CdZnLi8N4 (P2/m) by DFT (LDA) (remark: doubtful: it includes the strain energy of another functional's geometry) -> energy of mixing from Li4ZnN2 and Li4CdN2 in the R-3m structure 7.162 meV/atom
CoIrScB2 (I-4m2), neutral V_B defect, 25-atom host supercell by DFT-PBEsol -> density of states within about 0.4 eV of the Fermi level 0.591 states/eV per atom
InLa2MgN (P4/mmm), Cd_Mg defect, sublattice concentration 1/6 by hybrid DFT (HSE06) -> substitution energy 0.68 eV
SrAgIn (P-62m) by DFT-PBEsol -> density of states within about 0.2 eV of the Fermi level 0.614 states/eV per atom, shear modulus (Hill average) 23.11 GPa, Young's modulus (Hill average) 59.26 GPa, elastic constant C11 70.43 GPa, elastic constant C12 28.22 GPa, elastic constant C13 35.03 GPa